Computed values

DFT (PBEsol) gives Sb2Al2PAs3 (space group R3m, No. 160) a volume of 26 Å³ per atom.

DFT (r2SCAN) gives ZnPtBa (space group P63/mmc, No. 194) an electrical resistivity at 300 K of 17 micro-ohm cm.

DFT (r2SCAN) predicts that Al2GaBN4 (space group I-4, No. 82) (under 8 GPa pressure) has a lattice constant a of 4.186 angstrom, a length of lattice vector c of 8.296 angstrom, a D_calc of 4.352 g/cm³, an average nearest-neighbour interatomic distance of 1.712 angstrom, a shortest Ga–neighbor distance in the first coordination shell of 1.913 angstrom and a longest center-to-vertex distance in the Ga coordination polyhedron of 1.913 angstrom.

hybrid DFT (HSE06) predicts that CuAu3 (space group Pm-3m, No. 221) (biaxially strained by +2% in the (110) plane, cell otherwise fixed) (remark: doubtful: the k-mesh, or the interpolation on it, may be too coarse) has a near-Fermi-level density of states (DOS, window half-width ≈ 0.2 eV) of 0.286 states/eV per atom and a Fermi velocity averaged over the Fermi surface of 10.05 10⁵ m/s.

PBEsol+D3 predicts that BSi2P (space group I-42d, No. 122) (under 6 GPa pressure) (remark: without LO-TO splitting) has a highest optical phonon frequency at Γ of 827 1/cm.

DFT (r2SCAN) predicts that LaScNi2Sn2 (space group P-3m1) (at 1 GPa) has a volume of 21 Å³ per atom.

AFQMC gives CdSiN2 (space group I-42d, No. 122) a crystal binding energy relative to isolated atoms of 4.625 eV atom⁻¹.

DFT (r2SCAN) predicts that BaSr3S4 (space group P4/mmm) has a minimum optical phonon frequency ω_min at the Γ point (imaginary modes negative) of 54.61 1/cm.

PET-OMat-S (machine-learned potential) gives TiHf2CN2 (space group I4/mmm, No. 139) a heat of formation of -1.6 eV atom⁻¹.

DFT (PBEsol) gives AlB2N3 (space group Imm2, No. 44) (under 2 GPa pressure) a volume of 7 Å³ per atom.

DD-r²SCANH gives CdZn5SSe5 (space group Pm) a calculated smallest direct gap of 2.684 eV.

EAM (force field) predicts that Ni7Pt (space group Fm-3m, No. 225) has a minimum optical phonon frequency ω_min at the Γ point (imaginary modes negative) of 103.5 1/cm.

DFT (PBEsol) predicts that InMg2SrGe (space group I4mm, No. 107) has an electrical resistivity at 300 K of 17 micro-ohm cm.

DFT-LDA gives Bi4S3SeTe2 (space group R3m, No. 160) a hole effective mass (harmonic mean over directions) of 0.201 m_e.

PET-MAD-S 1.6 (machine-learned potential) predicts that Ba2Ca2Au4As3P (space group Cm) (remark: without LO-TO splitting) has a highest optical phonon frequency at Γ of 245 1/cm.

PET-MAD-S 1.6 (machine-learned potential) gives Al3Ru2 (space group I4/mmm, No. 139) (under biaxial strain of -1.5% in the (110) plane) an E_strain of 7.822 meV/atom and an average in-plane stress (tensile positive) of -6.173 GPa.

DFT (PBEsol) predicts that MgPb2Sn2S5 (space group Imm2) (on the lattice of MgPb2Sn2Se5) (remark: without LO-TO splitting) has a highest optical phonon frequency at Γ of 235 1/cm.

PET-OMat-S (machine-learned potential) gives V3Zn6Al2Ga (space group C2/m) a heat of formation of -0.1 eV atom⁻¹.

DFT (PBEsol) predicts that Cs2AlH5 (space group P4/mmm) has a minimum optical phonon frequency ω_min at the Γ point (imaginary modes negative) of 54.29 1/cm, a ⟨ε∞⟩ of 3.426, an isotropically averaged refractive index n(λ → ∞) of 1.851 and a refractive index difference ne − no of 0.144.

When unstrained GaMnCo2 (L21, Fm-3m) is measured, the saturation moment per atom is 1.01 μB (spontaneous magnetisation at 4.2 or 5 K). DFT (PBEsol) gives L21 GaMnCo2 ([110] axis strained by +1.6%, remaining dimensions unchanged) a magnetic moment of 1.0 Bohr magnetons per atom.

SOGGA gives Ga2MgSe4 (space group P-42m, No. 111) a CBM effective mass of 0.15 m_e.

PET-OMAD-S+D3(BJ) (machine-learned potential) predicts that Ga2SbP (space group P-4m2) has an orientation-averaged phonon thermal conductivity at 300 K of 22.81 W m-1 K-1, a lattice contribution to the thermal conductivity normal to the c axis at 300 K of 24.60 W m-1 K-1, a lattice thermal conductivity in the c direction at 300 K of 19.24 W m-1 K-1 and a directionally averaged lattice thermal conductivity at 300 K without isotope scattering of 23.41 W m-1 K-1.

DFT (PBEsol) gives GaIn6NAs6 (space group R3m, No. 160) a heat of formation of 0.0 eV atom⁻¹.

DFT (r2SCAN) predicts that LiAsF6 (space group C2/m) has an average distance from the As site to its 6 nearest neighbors of 1.737 angstrom.

hybrid DFT (HSE06) predicts that AuAgY2Te (space group P-6m2, No. 187) (under 1.5 GPa pressure) has a minimum optical phonon frequency ω_min at the Γ point (imaginary modes negative) of 46.86 1/cm.

SevenNet-l3i5 (machine-learned potential) gives 15R-SiC (-0.8% axial strain in the [11-20] direction) an E_strain of 0.695 meV/atom and a uniaxial stress (tension positive) of -2.637 GPa.

HSE06+D3 gives BiSbTe2I2 (space group Pm, No. 6) (remark: without LO-TO splitting) a highest optical phonon frequency at Γ of 173 1/cm.

DFT-LDA gives AlTi2HfB (space group P4/mmm, No. 123) (remark: without LO-TO splitting) a highest optical phonon frequency at Γ of 719 1/cm.

hybrid DFT (HSE06) gives Ga2AlB2P5 (space group R3m) a heat of formation of -0.3 eV atom⁻¹.

WC predicts that ZnAu2Mg (space group P4/mmm, No. 123) (remark: doubtful: it includes the strain energy of another functional's geometry) has a heat of formation of -0.4 eV atom⁻¹.

DFT (PBEsol) gives Ga4Sb3As (space group Cm, No. 8) a near-Fermi-level density of states (DOS, window half-width ≈ 0.4 eV) of 0.055 states/eV per atom, a maximum phonon frequency at Γ (simulation cell) of 234.5 1/cm and an alloy formation enthalpy from the P63mc parent compounds GaAs and GaSb of 22.87 meV/atom.

DSH gives HgCs2Po2 (space group P-1, No. 2) a calculated band gap Eg of 1.9 eV.